| Formula | System | Functional | Remark | Distance from Co to its nearest atom [Å] |
|---|---|---|---|---|
| extra cobalt atom in sp² amorphous BN | charge state 0, averaged over the lowest-energy site in each cell | r2SCAN | this method missed its lab check; the glass is a bond-switching model; charge or spin leaves the guest in some cells; an electronic state is unsure | 1.93 |